Simulation summary

- amorphous InGaZnO4, Zn atom (bonded to 5 O and 1 H; to 5 O without the defect; 1.84 Å from the defect) at an O vacancy holding two H (charge 0; as two H on metals; the missing O was bonded to 1 In and 2 Ga; nearest metals Ga at 2.0 Å, Ga at 2.0 Å, In at 2.4 Å, Zn at 2.9 Å and Zn at 3.0 Å): r2SCAN (remark: not checked against measurements; a learned potential made the glass; with the core hole its sign may differ) initial-state Zn 1s core-level shift (CLS) from the mean Zn binding energy in the defect-free film -0.07 eV, initial-state chemical shift of the Zn 1s XPS binding energy from the same atom's defect-free value 0.09 eV